Q: What does HSE06-D3//r2SCAN+rVV10 give for SiH2Cl2 adsorbed on bare Si(100), with buckled dimers (p(2×2)) (coverage 0.85 per nm², reacted: split into SiH2Cl (on Si) and Cl (on Si), 1 Si-Cl bond opened) (remark: the same calculation in r2SCAN+rVV10 missed its lab check; other products may be lower)?
A: The reactive adsorption energy from the gas (negative if exothermic) is -2.54 eV.

Task: estimate the HSE06-D3//r2SCAN+rVV10 result for benzaldehyde adsorbed on α-cristobalite SiO2(101) with 2.4 OSiMe3 and 2.4 OH per nm² (coverage 0.61 per nm², reacted: C8H9O (with CH3 from the surface, on Si)) (remark: not checked against measurements; one of several forms of this termination; other products may be lower).
Answer: reactive adsorption energy from the gas (negative if exothermic) -2.09 eV

Task: estimate the ωB97M-V//r2SCAN+rVV10 result for acetylacetone (enol) adsorbed on hydroxylated monoclinic HfO2(-111), with 2.3 terminal OH and 2.3 bridging OH per nm² (coverage 0.76 per nm², reacted: split into C5H7O2 (on Hf) and H (on O), 1 O-H bond opened) (remark: not checked against measurements; other products may be lower).
Answer: reactive adsorption energy from the gas (negative if exothermic) -2.15 eV